DFT results

zinc blende aluminum phosphide (space group F-43m), Ge substituting for P, in the q = -1 charge state / DFT-HSE06 / radial distance R of the 4 nearest Al atoms from Ge 2.39 angstrom / radial force constant kr between Ge and each of its 4 nearest Al neighbours 8.1 eV/Å²